1. diffusion of the interstitial N along the Σ3 (111)[1-10] symmetric tilt grain boundary in CsCl-type IrAl: DFT-r2SCAN (remark: not checked against measurements) segregation energy relative to the same defect in bulk IrAl (negative = favourable) -2.53 eV